Br + Sn system (two neutral atoms in free space), energies in the center-of-mass system, collision at zero impact parameter, lowest state found; scalar-relativistic r²SCAN (remark: not checked against measurements); internuclear separation at closest approach for E = 1 eV 1.913 angstrom; internuclear separation at closest approach for E = 3 eV 1.840 angstrom; internuclear separation at closest approach for E = 10 eV 1.677 angstrom; internuclear separation at closest approach for E = 30 eV 1.455 angstrom; internuclear separation at closest approach for E = 100 eV 1.165 angstrom; internuclear separation at closest approach for E = 300 eV 0.917 angstrom
gas-phase reaction Sr(iPr-amd)2 → Sr(iPr-amd) + iPr-amd, iPr-amd: N,N'-diisopropylacetamidinato; PBE0-D3(BJ); R(Sr-N_LG) in the reactant, LG = leaving group 2.482 angstrom; overall Wiberg-Mayer bond order between the leaving ligand and the rest of the complex 0.35; Σq_Bader over the atoms of the leaving ligand, reactant state -0.81 e; ΔE_elec for dissociation into unrelaxed fragments 420 kJ mol⁻¹
P + Sr system (two neutral atoms in free space), lowest-lying state found, classical elastic scattering, repulsive part of the interaction, vs. relative kinetic energy; scalar-relativistic LDA (remark: not checked against measurements); transport cross-section σtr at E = 100 eV 3.97 Å²; transport cross-section σtr at E = 300 eV 2.32 Å²; transport cross-section σtr at E = 1000 eV 1.10 Å²; transport cross-section σtr at E = 3000 eV 0.519 Å²
Sc(SiH3)Cl + Cl⁻ channel of DEA to gaseous Sc(SiH3)Cl2; CCSD(T)//ωB97X-D3(BJ) (remark: not checked against measurements); thermodynamic threshold energy at 0 K 1.90 eV